Calculated properties

Q: What does r2SCAN give for Ag3P11 in Cm?
A: The largest electro-optic tensor element rij is 1.53 pm/V, the max. electro-optic FOM (n³r) is 51.4 pm/V and the maximum n³r/ε with ε along the applied field is 4.64 pm/V.